DFT results

Within HSE06 ΔSCF on r2SCAN+rVV10 geometries, a C atom (in a molecule with no bond to the surface; bonded to H and 2 C; one of 5 alike) of intact adsorbed SiPh(OMe)3 on SiO₂(101) (α-cristobalite, OSiMe3: 2.4 nm⁻², OH: 2.4 nm⁻²) (surface coverage 0.61 nm⁻²) (remark: not checked against measurements; one of several forms of this termination) is found to have a core-level C 1s binding-energy shift (relative to C bonded to H and 2 C in gaseous SiPh(OMe)3, a mean over 5 such atoms) of -0.15 eV.

A C atom (bonded to 1 C at 1.37 Å and 2 Si at 1.78 Å; bonded to the added C; 5.9 Å into the 4H-SiC from the interface at the Si face (0001) of 4H-SiC) at interstitial C (charge 0; spin moment 2 μB; 6.8 Å into the 4H-SiC from the interface at the Si face (0001) of 4H-SiC) in a stack of SiO2 on the polar faces of 4H-SiC was studied in r2SCAN ΔSCF on HSE06 geometries (remark: atoms' shifts narrowly missed their lab check; one small model of the interface; the mean of any spin-split line), where its core-level C 1s binding-energy shift (relative to the same atom without the defect) equals -0.35 eV.

Within PBEsol ΔSCF on r2SCAN geometries, the complex formed by carbon incorporated on the oxygen sublattice and gallium incorporated on the zirconium sublattice (C_O–Ga_Zr) in monoclinic ZrO₂ (P2₁/c, #14) (charge -3, on the O site with 4 Zr at 2.15 to 2.27 Å, atom: C with 1 Ga at 1.95 Å and 3 Zr at 2.18 to 2.21 Å, part of the defect) (remark: such values missed their lab check; less sure, as charge may have moved towards the hole) is found to have a core-level C 1s binding-energy shift (relative to interstitial C at charge +4) of -10.87 eV.

A C atom (bonded to 3 H and C) of intact adsorbed acetic acid on bare 4H-SiC(11-20) (coverage 0.93 per nm²) was studied in PBEsol ΔSCF on r2SCAN+rVV10 geometries (remark: not checked against measurements; at best metastable, as a reacted form is lower), where its core-level C 1s binding-energy shift (relative to C bonded to 3 H and C in gaseous AcOH) equals -1.54 eV.